Calculated properties

Cd₆S₅Se (space group Cm, no. 8)
functional: r²SCAN
theoretical band gap E_g: 1.45 eV

MgZnGa (space group P-6m2)
functional: r²SCAN
theoretical band gap E_g: 0.00 eV

RuIrNi₂Al₄ (space group R-3m, no. 166)
functional: HISS
theoretical band gap E_g: 0.00 eV

Nb₄AlGeC₂(11-20) slab (space group P-6m2, no. 187), 4.7 Å thick
functional: GGA-PBEsol
theoretical band gap E_g: 0.00 eV

Fr2RbLuF6 (space group Fm-3m), (110) surface, 10.2 Å film
functional: HSE
theoretical band gap E_g: 6.84 eV

ordered Be₂Hf₀.₅Zr₀.₅ (space group C2/m, no. 12)
functional: optB86b-vdW
theoretical band gap E_g: 0.00 eV

Sr₂Ag₂Ge (space group C2/c, no. 15)
functional: rev-vdW-DF2
theoretical band gap E_g: 0.00 eV

HfPd₂In(1 1 0) slab (space group P4/mmm, no. 123), 9.5 Å thick
functional: GGA-PBEsol
theoretical band gap E_g: 0.00 eV
experiment: bulk HfPd2In (Heusler, Fm-3m): band gap 0 eV (a metal, no gap)